Be2BO2(BO3) [Ima2, No. 46]; r2SCAN; volume per atom: 8.4 Å3/atom
Zr4WGe3 [P-31m, No. 162]; r2SCAN; volume per atom: 18.7 Å3/atom
Ca3Hg2Se3 [P4/mmm, No. 123]; r²SCAN+rVV10; volume per atom: 26.0 Å3/atom
LiPtGa [P-3m1], (01-12) surface; PBEsol; work function Φ: 4.15 eV
Zr8N7 [Fm-3m]; r²SCAN with the coupling to phonons; linear specific heat coefficient at the r2SCAN level: 24.00 mJ/(mol K²)
CaF2-type NiSi2; r2SCAN; degree of current spin polarization (negative when minority-spin dominated): 0.00 %; smallest principal value of the plasma frequency tensor: 5.46 eV; free-carrier plasma frequency along the direction where it is highest: 5.46 eV; resistivity–mean free path product: 13.6 10⁻¹⁶ Ω m²; ρλ along the best axis: 13.6 10⁻¹⁶ Ω m²; resistivity scaling figure of merit ρ0 × λ (worst axis): 13.6 10⁻¹⁶ Ω m²
AgTaTeO6 [Pna2_1, No. 33]; HSE06; theoretical bandgap: 2.78 eV
Zr2Tc2C3 [C2/m]; PBEsol; bulk elastic modulus: 236 GPa
CaScAsF2(01-12) slab [P3m1, No. 156]; r2SCAN; surface energy per unit area: 0.64 J/m2
Y2Ag7O2IBr7Cl [I4mm]; r2SCAN; shear modulus G: 13 GPa; Young's modulus: 36 GPa
SrCaTi2Pd4Sb4 [I-4, No. 82], temperature: 300; r2SCAN; r2SCAN-BTE phonon thermal conductivity at room temperature, maximised over all directions: 2.54 W/mK; isotope-pure κph at room temperature, averaged over directions (BTE, r2SCAN): 2.52 W/mK; r2SCAN BTE 4ph share of heat-carrying phonon scattering at room temperature: 8.0 %; cutoff MFP giving half of the total lattice thermal conductivity at room temperature by the BTE with the r2SCAN meta-GGA: 32.5 nm; lattice thermal conductivity κa at room temperature from r2SCAN BTE calculations: 2.46 W/mK; b-axis lattice thermal conductivity at room temperature from the Boltzmann transport equation with r2SCAN: 2.46 W/mK
Ti3V2O6 [C2/m], wavelength: 633, thickness: 10; r2SCAN; optical reflectivity at a wavelength of 633 nm: 45 %; plasmonic FOM (−Re ε/Im ε) at 633 nm: 0.00; L*: 71; CIELAB red–green component: 0.00; yellowness (b*): 7; CIELAB chroma: 7